Calculated properties

Task: estimate the binary-encounter-Bethe (BEB) theory on Hartree-Fock orbitals with an ωB97M-V threshold result for gaseous GeMe(OMe) (name: methoxo(methyl)germanium) (remark: not checked against measurements).
Answer: total electron-impact ionization cross section at 10 eV 0.331 Å², total electron-impact ionization cross section at 12 eV 0.799 Å², total electron-impact ionization cross section at 15 eV 1.81 Å², total electron-impact ionization cross section at 20 eV 4.14 Å², total electron-impact ionization cross section at 30 eV 7.54 Å² and total electron-impact ionization cross section at 50 eV 10.2 Å²

Q: What does r2SCAN give for Sn-for-Ga substitution with extra H near the interface of a-SiO₂ capping a-InGaZnO₄ (model 2) (within non-crystalline InGaZnO₄, 3.9 Å from interface no. 1) (remark: one site in one model; not checked against measurements)?
A: The passivation reaction energy (negative if exothermic) exchanging atoms with H2 molecules (Fermi level at mid-gap of amorphous InGaZnO4) is -1.32 eV.